Simulation summary

Crystal  Case  Theory  Remark  Work function φ [eV]
Hf2ZrTaSe8  free-standing 2D crystal  PBEsol  -  5.06
NbSe2  free-standing 2D crystal, uniaxial strain of +1% parallel to the shortest primitive vector  r²SCAN  -  5.04
HfZrSe2Te2  free-standing 2D crystal, uniaxial strain of -1% parallel to the shortest primitive vector  PBE  -  5.00
HfVSe2Te2  sheet  r²SCAN  doubtful  5.49
HfTe2  free-standing 2D crystal  revPBE  -  4.49
NbS2  sheet  LDA  -  6.27
ZrTiTe4  free-standing 2D crystal  PBEsol  -  4.87
Re2Se3S  sheet  revPBE  doubtful  4.33
Mo2ReS5Se  free-standing 2D crystal, in-plane strain: +0.8%, biaxial  PBE  doubtful  3.97
ZnPd5Br2  free-standing 2D crystal  r²SCAN  -  5.22
Hf2ZrSnSe8  free-standing 2D crystal, in-plane strain: +1%, biaxial  SCAN  -  6.07
ReMoS4  sheet  PBE+rVV10L  -  4.48
RuCrCl6  free-standing 2D crystal  PBE+D2  -  5.95
TaS2  free-standing 2D crystal  LDA  -  6.15
MoReS2Te2  free-standing 2D crystal, uniaxial strain of +2.4% parallel to the shortest primitive vector, no Poisson relaxation  PBEsol  doubtful  3.73
TiZrPTe2  free-standing 2D crystal, uniaxial strain εyy = +1.2%, y in-plane and ⊥ shortest lattice vector  PBE  -  5.01